DFT results

r²SCAN run on SbB3O6 (#5) finished: G = 40 GPa, modulus of elasticity = 98 GPa
r²SCAN run on CoV3 (#225) finished: total magnetic moment per atom = 0.20 μB/atom
r²SCAN run on Hf7Zn6 (I4/mmm) finished: V/N = 18.1 Å3/atom
RPA, on RPBE's structures run on Ru2Ca3O7 (100) surface (#36), sites: 1 finished: RPA adsorption energy of H = -0.41 eV